First-principles data

crystal, symmetry, case, method, remark, net magnetic moment μ [μ_B/atom]
intermetallic FePtNi6, "Cmcm, orthorhombic", +1.5% biaxial strain in the (010) plane, rVV10, -, 0.85
La2MnAlO6, P4/mmm, -, DFT (PBE), doubtful, 0.35
CoMoS2Se2, -, ultrathin sheet, DFT (PBE), -, 0.16
Fe2PtNi, Pmmm, -, SCAN, -, 1.74
intermetallic Sc2Fe3In9, "Ama2, orthorhombic", -, DFT (PBE), -, 0.00
Cd2Mn2SeTe3, "Cm, monoclinic", "+4.5% biaxial strain in the (001) plane, other dimensions held", DFT (PBEsol), -, 1.25
potassium manganese oxide KMn8O13, "R-3, rhombohedral", -, r2SCAN meta-GGA, -, 1.41
intermetallic TiAu2, "I4/mmm, tetragonal", +1.6% biaxial strain in the (001) plane, DFT (PBEsol), -, 0.09
silver chromium manganese oxide AgCrMn3O8, "C2/m, monoclinic", -, PBE+U, -, 0.00
intermetallic MnFe2Co, "P3m1, trigonal", -, DFT (PBEsol), -, 0.33
cubic CaRuO3, Pm-3m, -, RPBE, -, 0.40
intermetallic Ti3MoRuCo, "P4mm, tetragonal", +1% biaxial strain in the (001) plane, DFT (PBEsol), -, 0.04